Within r²SCAN with hybrid band edges, amorphous Hf0.7Y0.3O1.13N0.48/1L WSe2 (remark: a learned potential made the glass; this method failed its lab check) is found to have a conduction band offset (CBO, Hf0.7Y0.3O1.13N0.48 minus WSe2) of 1.476 eV and a valence band offset (VBO, barrier for holes from WSe2 into Hf0.7Y0.3O1.13N0.48) of 0.987 eV.